Computed values

Task: estimate the DFT-PBEsol result for tetragonal Pb2HfSnO6 (lead hafnium tin oxide) [P4/mmm].
Answer: energy of formation -2.0 eV per atom

Task: estimate the optB86b-vdW result for monoclinic Sn3Ge4Se7 [C2/m] (remark: doubtful: it includes the strain energy of another functional's geometry).
Answer: energy of formation -0.4 eV per atom

Task: estimate the DFT (LDA) result for orthorhombic Pb3Si5 (lead silicide) [Amm2].
Answer: energy of formation 0.3 eV per atom

Task: estimate the DFT (LDA) result for trigonal Sn2SSe3 [P-3m1] (P-3m1 site ordering, fraction of unlike pairs = 12%) (remark: doubtful: it includes the strain energy of another functional's geometry).
Answer: energy of formation -0.4 eV per atom

Q: What does PET-MAD-S 1.6 (machine-learned potential) give for trigonal BaHg2CTe [P3m1]?
A: The energy of formation is 0.1 eV per atom.

Q: What does DFT-PBEsol give for ZrNb2RuSi4 [Pm]?
A: The energy of formation is -0.6 eV per atom.

Q: What does AM05 give for rhombohedral Ga6AlP3As4 [R3m] (remark: doubtful: it includes the strain energy of another functional's geometry)?
A: The energy of formation is -0.4 eV per atom.

Task: estimate the MACE-MPA-0 (machine-learned potential) result for orthorhombic Ga4PAs3 [Pmm2].
Answer: energy of formation -0.4 eV per atom